Simulation summary

Within PBEsol+D3(BJ), Al2GaB3N3As3 (space group #189) (remark: doubtful: the cell and its end members may not have kept one structure) is found to have a GaBNAs–AlBNAs mixing energy (P-6m2 endmembers as reference) of -4.591 meV per atom.

Within MACE-MPA-0+D3(BJ) (machine-learned potential), AlGa2B3N3As3 (space group P-62m) (remark: doubtful: the cell and its end members may not have kept one structure) is found to have a GaBNAs–AlBNAs mixing energy (P-6m2 endmembers as reference) of -1.739 meV per atom.